DFT results

CsNa2YCl6 in Pc; r2SCAN+rVV10; cell volume per atom 28 Å³/atom